Calculated properties

| crystal | system | method | remark | ¹⁷O Fermi contact term [MHz] | ¹⁷O HFC tensor principal value of least magnitude [MHz] | ¹⁷O hyperfine coupling A_yy (intermediate-magnitude principal value) [MHz] | oxygen-17 principal hyperfine parameter A of largest magnitude [MHz] |
|---|---|---|---|---|---|---|---|
| amorphous In-Ga-Zn-O (In:Ga:Zn = 1:1:2) | O atom (neighbours Ga at 1.85 Å (which has 3 O), Ga at 1.86 Å (4 O), Zn at 1.97 Å (4 O); 3.17 Å from the defect) at an O vacancy (charge +1; the missing O was bonded to 1 Ga and 2 Zn; nearest metals Ga at 1.9 Å, Zn at 2.1 Å, Zn at 2.5 Å, Zn at 3.2 Å and Ga at 3.3 Å) | HSE06 on r2SCAN geometries | not checked against measurements; a learned potential made the glass; this form is never the stable one in HSE06 | -46.5 | -35.1 | -35.8 | -68.7 |